- Ge(111) with a single hydrogen atom chemisorbed on each first-layer germanium atom, etch step (*Ge)SiH2F + HF(g) + H2O(g) → *GeH + H2O(g) + SiH2F2(g) (HF breaking the last Si-Ge back bond, with H2O as the proton's relay), 1.25 nm² cell: r2SCAN+rVV10 (remark: its k-points omit Γ, so the gap may be too wide) position of the slab's highest filled level prior to reaction, with the vacuum level set to zero -4.78 eV, slab conduction band minimum (CBM) including surface states, relative to vacuum, before reaction -3.30 eV, highest occupied eigenvalue of the reacted slab, referenced to the vacuum level, with no gas-phase products present -4.69 eV, slab LUMO energy vs. vacuum after reaction, with any gas-phase product removed -3.20 eV
- CH3 adsorbed on Al-terminated θ-CuAl2(001) precovered with 1.1 iPr-amd per nm², 1.83 nm² cell, iPr-amd: N,N'-diisopropylacetamidinate: r2SCAN+rVV10//rev-vdW-DF2 (remark: the same calculation in rev-vdW-DF2 missed its lab check on clean surfaces) surface binding energy of the adsorbate, E$_{b}$ (negative if bound) -2.14 eV
- the aqueous cleavage of the Si-H bond of SiH3-H by OH⁻ with N(CH3)4⁺, 3 further explicit waters, etchant at 1 mol/L, its parts already together, associative path: ωB97M-V/SMD//B3LYP-D4 (remark: this method missed its lab check; rough, as its top isn't a saddle) gas-phase electronic contribution to the activation free energy at 25 °C 60.7 kJ mol⁻¹, contribution of implicit solvation to the free energy of activation at 25 °C -40.7 kJ mol⁻¹, ΔZPE‡ at 25 °C -5.4 kJ mol⁻¹, thermal enthalpy part of the Gibbs energy barrier at 25 °C 3.8 kJ mol⁻¹, entropy correction (-TΔS) to the Gibbs activation energy at 25 °C 26.8 kJ mol⁻¹
- wurtzite GaN [P63mc], Be on Ga's site next to a vacancy of N, charge +1, spin 1/2, about C3v symmetry, nucleus: Ga with 3 N at 1.90 to 1.91 Å, with the most spin, mean of 3 alike: DD-PBE0 on HSE06 geometries (remark: this charge is never the stable one) nuclear quadrupole coupling constant (NQCC) of gallium-69 76.5 MHz, local spin population from Voronoi analysis 0.189 electrons